compound, space group, system, method, remark, substitution energy [eV]
Y2IrNi3Ga4, "C222, orthorhombic", "Pt_Ni (4-fold site), substitution level 1/9", DFT-PBEsol, -, -0.96
Ti2Sn3S6Se4, "P3m1, trigonal", "Bi_Se (site 1 of 4), substitution level 1/12", HSE06+D3(BJ), doubtful: it includes the strain energy of another functional's geometry, 1.84
CoPtF6, "R-3, rhombohedral", "Ni_Co, substitution level 1/4", DFT-HSE06, doubtful: it includes the strain energy of another functional's geometry, 0.36
ordered Ta0.75Nb0.25Mo, "P4/mmm, tetragonal", "Ti_Ta (site 3 of 3), substitution level 1/12", DFT-PBEsol, -, 0.24
NiBiTe, "P3m1, trigonal", "Sb_Bi, substitution level 1/9", DFT-PBEsol, -, -0.08
MgInAlTe4, "I-4, tetragonal", "Pb_In, substitution level 1/5", LAK, doubtful: it includes the strain energy of another functional's geometry, 1.24
ZrTaN3, Pnma, "Ru substituting for Ta, 1 in 8", DFT-HSE06, -, 5.53
HfNiCuIn, "F-43m, cubic", "Ti_Hf, substitution level 1/8", DFT-PBEsol, -, 0.32
niobium diboride, "P-3m1, trigonal", "Bi_Nb, substitution level 1/18", DFT-PBEsol, -, 8.32
zirconium disilicide, "C2/c, monoclinic", "Ni_Si (next to 2 Si and 6 Zr), substitution level 1/20", DFT-PBEsol, -, 0.43
PtZn2Al, "P63/mmc, hexagonal", "Sn_Al, substitution level 1/8", DFT-HSE06, -, 1.20
CaCu8Zn4, "C2/m, monoclinic", "In_Zn, substitution level 1/8", DFT-HSE06, -, 0.32
Ba2Zn4In3Sn, C222, "Co substituting for Zn (site 2 of 3), 1 in 12", DFT-r2SCAN, doubtful, 1.06
Pt2Al3, P-3m1, "Ta substituting for Al (6-fold site), 1 in 18", r²SCAN+D3(BJ), -, 2.44
NbMo3SSe7, "P3m1, trigonal", "Sb_S, substitution level 1/4", SCAN+rVV10, doubtful: it includes the strain energy of another functional's geometry, 2.19
BaYAgTe3, "Cmcm, orthorhombic", "Bi_Te (3-fold site), substitution level 1/18", DFT-PBEsol, doubtful, 1.95